Calculated properties

| compound | space group | system | functional | remark | result |
|---|---|---|---|---|---|
| WMo₂ | Fmmm, no. 69 | under uniaxial strain of +1% in the [001] direction | PBEsol | - | electronic density of states near the Fermi level (within about 0.2 eV) 0.541 states/eV per atom; mean Fermi velocity ⟨vF⟩ 7.776 10⁵ m/s; strain energy Es 1.383 meV/atom; uniaxial stress (+ tensile, − compressive) 3.221 GPa |
| LiInHf₂O₆ | Pmm2, no. 25 | - | rev-vdW-DF2 | - | CBM effective mass 0.53 m_e |
| BiSbN₂Cl₂ | Cmmm, no. 65 | at a pressure of 1.5 GPa | WC | doubtful | electronic density of states near the Fermi level (within about 0.2 eV) 0.322 states/eV per atom |
| HfZr₂NbSi₄ | Pmmm, no. 47 | - | PBEsol | doubtful: it includes the strain energy of another functional's geometry | formation energy -0.56 eV/atom |
| rosiaite (lead metaantimonate) | - | - | HSE06@PBE | - | theoretical smallest direct gap 3.653 eV |
| Sr3Fe2MoO9 | C2/m | - | PBE+U | - | length of lattice vector a 17.73 Å; unit-cell parameter b 8.004 Å; cell parameter along the c axis 5.601 Å; lattice parameter β (conventional cell) 108.3 ° |
| Rb₃Bi | Fm3̄m, no. 225 | at a pressure of 2 GPa | PBEsol | - | theoretical smallest direct gap 0.676 eV |
| WMo₅ | P2/m, no. 10 | under uniaxial strain of -0.5% in the [100] direction | PET-OMat-S (machine-learned potential) | - | volume 15.8 Å³/atom |